Simulation summary

Crystal & System & Theory & Remark & Bader charge of the attacked Sn [e] & Bader charge of the leaving O [e] & Bader charge of the molecule's N [e] & Bader charge of the transferred H [e] \\
\hline
amorphous ZnSnO3 network & reaction Sn-O + NH3 → Sn-NH2 + H-O of one molecule with one Sn-O bond, one representative 2.06 Å bond, the attacked tin having 6 O neighbours and the leaving O having 2 Zn and 2 Sn neighbours at 91°, 98° and 104° from the bond, at the transition state & r2SCAN+rVV10 & a learned potential made the glass; other bonds change too; the attacked bond doesn't fully break & 2.53 & -1.30 & -1.46 & 0.62 \\